| formula | space group | system | method | remark | result |
|---|---|---|---|---|---|
| (1 0 0) Zn2Cr3O8 surface | C2/m, No. 12 | 9.5 Å thick film | PBEsol | - | DOS within ~0.2 eV of EF 0.445 states/eV per atom; spin polarisation in the vicinity of the Fermi level 100 %; max. atomic spin moment ms 1.762 μ_B |
| (0 0 1) HfTi2GeO8 surface | Immm, No. 71 | 9.8 Å thick film | HISS | - | ionization potential 8.78 eV |
| RbKAuSb | Amm2, No. 38 | Si-for-Sb substitution (10-fold site), 1-in-8 replacement | r2SCAN+D3(BJ) | - | calculated largest Eg near the Fermi energy 0.545 eV; calculated E_gap (HOMO-LUMO) 0.470 eV |
| Zn2AlTe4 | P-42m, No. 111 | Mn-for-Zn substitution, 1-in-8 replacement | PBEsol | - | substitutional energy 0.59 eV |
| FeIr7 | I4/mmm, No. 139 | Ru-for-Fe substitution, 1-in-4 replacement | PBEsol | - | DOS within ~0.4 eV of EF 0.939 states/eV per atom; spin polarisation in the vicinity of the Fermi level 1.12 %; max. atomic spin moment ms 2.725 μ_B |
| La3YPt8 | Cm, No. 8 | Ag-for-Pt substitution (site 1 of 4), 1-in-24 replacement | rMS-RPBEl | doubtful: it includes the strain energy of another functional's geometry | substitutional energy 1.53 eV |
| (11-20) Co4Pt2Cu surface | R-3m, No. 166 | 6.5 Å thick film | optB88-vdW | - | electron work function 4.58 eV |
| Yb2PdPt5 | I4/mmm, No. 139 | - | LDA | - | ΔHf -0.90 eV atom⁻¹ |
| Zr2SnSiTe2 | P-4m2, No. 115 | neutral Te-site vacancy, 24-atom supercell, referenced to the pure elements | PBEsol | - | ΔEf 3.01 eV |
| Mo2AlC | R3m | (11-20) surface, 7.5 Å film | r2SCAN+SOC | - | electron work function 3.97 eV |
| (0 0 1) SrGeN2 surface | P21/c, No. 14 | 10.5 Å thick film | r²SCAN | - | E_vac − E_CBM 1.54 eV |
| Y2TeSe2 | C2/m, No. 12 | - | LDA | doubtful: the gap is so narrow that the bands may be inverted | conduction-band effective mass 0.28 m_e |
| SnHgSe2 | R3m, No. 160 | 2D sheet, thickness of 2 layers | rVV10 | doubtful | ionization potential 4.65 eV |
| Fe2P2O7 | P21/c | - | GAM | - | max. atomic spin moment ms 3.649 μ_B |
| InAl2AsSb2 | Imm2, No. 44 | - | WC | - | hole eff. mass (directional harmonic avg.) 0.122 m_e; GH 28.56 GPa; modulus of elasticity (Hill average) 72.94 GPa; νH 0.277; HV (empirical estimate) 4.312 GPa |
| (11-20) BaSrPBr surface | R3m, No. 160 | 4.5 Å thick film | HSE06 | - | E_vac − E_CBM 1.71 eV |
| (11-20) ZnAlSbTe surface | R3m, No. 160 | 6.5 Å thick film | HSE12 | - | E_vac − E_CBM 4.25 eV |
| (1 1 0) Y5NiAu4 surface | P4/mmm, No. 123 | 9.9 Å thick film | r2SCAN+rVV10 | - | DOS within ~0.2 eV of EF 0.809 states/eV per atom |
| LaTl5Te4 | C2/m, No. 12 | - | MACE-MPA-0 (machine-learned potential) | - | ΔHf -0.64 eV atom⁻¹ |
| Be3HgS4 | P-43m | - | HSE06 | - | calculated band gap 3.43 eV |
| Ta2Mo3S10 | Cm, No. 8 | - | rVV10 | - | DOS within ~0.4 eV of EF 0.385 states/eV per atom; GH 34.00 GPa; modulus of elasticity (Hill average) 84.96 GPa; νH 0.249 |
| Zr6RhAl2 | P-62m | neutral Zr-on-Al antisite, 27-atom cell, from the pure elements | PET-OMat-S (machine-learned potential) | - | ΔEf 0.87 eV |
| Ni3Te2Se4 | C2/m | (010) surface, 5.5 Å film | HSE03 | doubtful: it includes the strain energy of another functional's geometry | specific surface energy 0.51 J m-2 |
| HfV2P | Cmcm | - | PET-OMat-S (machine-learned potential) | - | bulk modulus 168 GPa |